As4P3I3, sheet, isotropic in-plane strain of +2% by HSE06@PBE -> calculated energy gap 0.51 eV
manganese monoselenide [R-3m, no. 166] by hybrid DFT (HSE06) -> calculated energy gap 2.52 eV [experiment: MnSe (NaCl type, Fm-3m): band gap 2.5 eV]
Ga4PSb3 [Cm, no. 8] by DFT (r2SCAN) -> calculated energy gap 0.00 eV
strontium titanium oxide [Pm, no. 6], in the BaTiO3 lattice by GW (G0W0 from PBE) -> calculated energy gap 3.63 eV [experiment: unstrained SrTiO3 (Pm-3m): band gap 3.2 eV (bulk)]
rhodochrosite (MnCO3) [R-3c], -1.5% biaxial strain in the (10-10) plane by DFT (r2SCAN) -> calculated energy gap 3.26 eV
Sn5STe4 [I4/mmm, no. 139], in the Ge5STe4 lattice by vdW-DF-C09 -> calculated energy gap 0.00 eV
Ge2SnSiO8 [Pm, no. 6] by HSE06@PBE -> calculated energy gap 3.59 eV
NbWC [P4/nmm, no. 129] by WC -> calculated energy gap 0.00 eV
HfZrO4 [Pc], -2.4% biaxial strain in the (001) plane, other dimensions held by DFT-PBE -> calculated energy gap 4.10 eV
NbVSe4 [Cmmm, no. 65] by DFT-PBE (remark: not the ground state) -> calculated energy gap 0.00 eV
In2SeS, sheet, isotropic in-plane strain of +2% by WC -> calculated energy gap 1.17 eV
ZrTi3O8 [C222, no. 21] by DFT (r2SCAN) -> calculated energy gap 2.66 eV